Computed values

| crystal | case | method | remark | transition-state energy relative to the separated reactants [eV] | surface reaction barrier starting from the adsorbed state [eV] | ETS(inhibited) − ETS(uninhibited), each at its best site [eV] |
|---|---|---|---|---|---|---|
| clean (110) surface of tungsten | reaction HfCp(NMe2)3 → Hf(C5H5)(NMe2)2* + NMe2* (HfCp(NMe2)3 = (cyclopentadienyl)tris(dimethylamido)hafnium) at a full inhibitor layer of C6H6 (bound by C6H6 → C6H5* + ½ H2; 2.7 per nm²), 1.48 nm² supercell | optB88-vdW//r²SCAN+rVV10 | not checked against measurements; from a constrained structure, not a true saddle; the inhibitors move aside, over an unknown barrier | 1.98 | 3.04 | 4.22 |